Crystal  Case  Theory  Remark  ²H QCC (C_Q) [MHz]  Quadrupolar asymmetry
amorphous InGaZnO4 with a low mass density of 5.24 g cm⁻³  H atom (neighbours Zn at 1.62 Å (which has 3 O), Zn at 1.76 Å (4 O); nearest O at 2.54 and 2.58 Å) at an O vacancy holding two H (charge 0; as two H on metals; the missing O was bonded to 2 In and 2 Zn; nearest metals In at 1.9 Å, In at 2.2 Å, Zn at 2.3 Å, Zn at 2.3 Å and Ga at 3.4 Å)  HSE06 on r2SCAN geometries  such values missed their lab check, which had only other elements; a learned potential made the glass  0.051  0.65